First-principles data

When Zr2Sc4FeAs2 (Amm2) is calculated with PBEsol+DMFT, the computed E_gap is 0.0 eV.